PBEsol + defect scattering theory run on Al4Ca (space group I4/mmm), vacancy–O complex (V_Al–O_i), vacancy on the 4e Al site, in a hole beside the vacant site (remark: not checked against measurements; less reliable, as a host atom has left its site) finished: direction-averaged residual resistivity per atomic percent in the dilute limit = 34.6 μΩ cm per at.%
RPBE + defect scattering theory run on Ni2Al3 (space group P-3m1), added Si atom, having replaced one Al by kick-out, that Al pushed off its site (remark: not checked against measurements; less reliable, as a host atom has left its site) finished: direction-averaged residual resistivity per atomic percent in the dilute limit = 6.86 μΩ cm per at.%
PBEsol + defect scattering theory run on NiAl (space group Pm-3m), reconfigured defect derived from H substituting for Al (remark: not checked against measurements; a host atom left its site as it relaxed; another form has nearly the same energy) finished: dρ_0/dc (c → 0) = 8.17 μΩ cm per at.%
RPBE + defect scattering theory run on Al3Zr (space group I4/mmm), vacancy–N complex (V_Al–N_i), Al(4e) vacancy, Strukturbericht D0_23 (remark: not checked against measurements) finished: direction-averaged residual resistivity per atomic percent in the dilute limit = 38.4 μΩ cm per at.%
RPBE + defect scattering theory run on Zr3Al (space group Pm-3m), vacancy–O complex (V_Zr–O_i) (remark: not checked against measurements) finished: dρ_0/dc (c → 0) = 46.2 μΩ cm per at.%